DFT results

At the DFT-r2SCAN level, Zr₂AuIn (space group I4/mmm) shows an In 5p orbital occupancy per atom of 2.5 and an In 5p-band center vs. E_F (occupied states) of -2.62 eV.
At the DFT-r2SCAN level, Y4COS2 (space group P2/m) shows a S 3p orbital occupancy per atom of 4.7 and a S 3p-band center vs. E_F (occupied states) of -5.08 eV.